Compound, Symmetry, Case, Functional, Remark, Result
clean Rh(111), -, "band of the symmetric Rh-O stretch of O bonded to three Rh (2 modes per cell) at the reacting site after the step O2 → O* + O* (O2 dissociates at its O-O bond), in-plane cell area of 1.0 nm²", PBEsol, not checked against measurements; the product may have lower forms, IR band intensity per simulation cell (electric field along the surface normal) 9.2 km/mol
unsupported (101) nanosheet comprising 6 cationic layers of t-Hf0.5Zr0.5O2 (P42/nmc), -, "indices on a 3.6×3.6×5.2 Å cell, alternating Hf and Zr planes, no adsorbates, 1 Zn substituting Hf plus 1 O vacancy per 45 Å² supercell, dopants in the mid-film layers", one-shot HSE06 on r2SCAN+rVV10 orbitals and geometries, not checked against measurements; the doped film is only metastable; includes a rearrangement of a face, energy of solution with wurtzite ZnO as reactant and monoclinic HfO2 as product 1.291 eV per Zn
Al/Co-terminated (110) face of CoAl with one niobium atom substituted at a top-layer aluminum site, -, -, rev-vdW-DF2, this method missed its lab check on pure metals, "substitution energy E_sub (Nb on the Al site, elemental solid reference states) 0.64 eV; E_seg (vs. equivalent site 4.1 Å deep, negative when this site is preferred) -0.25 eV"
CZr, Fm-3m, "substitutional Pd impurity at the Zr site, chemical-potential range limited by precipitation of the pure elements or by vacancies forming spontaneously, without other compounds as competing phases", PBEsol on r2SCAN geometries, not checked against measurements, "Pd impurity formation energy in the Zr-rich limit, referenced to bulk Pd 4.48 eV; Pd impurity formation energy in the C-rich limit, referenced to bulk Pd 3.51 eV"